Simulation summary

Mn-Fe-Co compound Mn₃Fe₂Co, thin (010)-oriented layer, approximately 8 Å thick, indexed in the ordered unit cell, with Pt on the outermost Mn sites
functional: DFT (PBEsol)
remark: doubtful
work function: 5.03 eV

W-Co compound W₂Co₃ in Fdd2, orthorhombic
functional: r2SCAN meta-GGA
density of states within about 0.4 eV of the Fermi level: 0.812 states/eV per atom

CoTeS, sulfur-site phosphorus in a sheet, on 1 of 12 sublattice sites
functional: HSE06 hybrid DFT
remark: doubtful
substitution energy: 0.73 eV

InGaAl₃Sb₅ (indium gallium aluminum antimonide) in Imm2, orthorhombic, (010) face, t_film = 6.6 Å
functional: HSE06 hybrid DFT
mean distance to the nearest neighbour: 2.684 Å
distance between the film's outermost nuclei: 5.103 Å
shortest distance between two atoms: 2.656 Å

Sc-Zn-Sn compound Sc₂Zn₂Sn in C2/m, monoclinic
functional: SCAN
density of states within about 0.4 eV of the Fermi level: 0.660 states/eV per atom

LaAgAl₄Ge₂ (lanthanum silver aluminum germanide) in R3̄m, rhombohedral, (101̄0) face, t_film = 3.7 Å
functional: HSE06 hybrid DFT
theoretical band gap: 0.00 eV

Ba2CuWO6 in I4/mmm, neutral Ba vacancy, 30-atom cell
functional: r2SCAN meta-GGA
mean outward shift of the defect site's first shell of neighbours: -0.009 Å
largest shift of a host atom: 0.340 Å

V-Pd compound V₃Pd₄ in P6/mmm, hexagonal
functional: HSE12
density of states within about 0.4 eV of the Fermi level: 0.638 states/eV per atom